{"compound": "amorphous InGaZnO₄ with a low mass density of 5.24 g cm⁻³", "system": "Ga atom (with a share of the trapped electrons; neighbours O at 1.91, 1.92 and 1.94 Å; nearest metal Zn at 2.51 Å; 1.72 Å from the defect) at an O vacancy holding one H (charge -1; as H on metal; the missing O was bonded to 1 Ga and 2 Zn; nearest metals Zn at 1.6 Å, Ga at 1.7 Å, Zn at 2.1 Å, Zn at 2.8 Å and Zn at 3.7 Å)", "method": "r2SCAN meta-GGA", "remark": "not checked against measurements; a learned potential made the glass; it may ionize in a larger cell; metals trap two of the electrons, and in HSE06 such forms are almost never as stable as charge +1; without the cell's charged background, about 0.2 eV higher per unit of positive charge; with the core hole its sign may differ", "initial-state Ga 1s core-level binding energy shift relative to the Ga average in the defect-free film [eV]": -0.19, "Ga 1s binding energy shift without final-state effects, relative to the same atom in the absence of the defect [eV]": -0.10}